Simulation summary

## monoclinic Ba-Sr-Hg-In compound BaSr$_{3}$Hg$_{4}$In$_{4}$ (Pm, No. 6)
r²SCAN+SOC results
V/N: 29 Å3/atom

## triclinic W$_{3}$Nb$_{2}$MoRu$_{3}$Ni$_{3}$ (P$\bar{1}$, No. 2)
PET-OMat-S (machine-learned potential) results
V/N: 14 Å3/atom